First-principles data

With DFT (LDA), we obtain for the (010) facet of C2 Hf1 Si1 in Pmc21 (slab thickness = 18.6 Å) an electron affinity of 3.80 eV.